Calculated properties

- MgFeClI2Br, sheet: GGA-PBE (remark: doubtful: it includes the strain energy of another functional's geometry) enthalpy of mixing from the two-dimensional end members MgFeClBr₃ and MgFeClI₃ of the same structure type 1.157 meV/atom
- Fe₂Mg₂Cl₂I₅Br, freestanding sheet: LAK (remark: doubtful: it includes the strain energy of another functional's geometry) enthalpy of mixing from the two-dimensional end members MgFeClBr₃ and MgFeClI₃ of the same structure type -4.049 meV/atom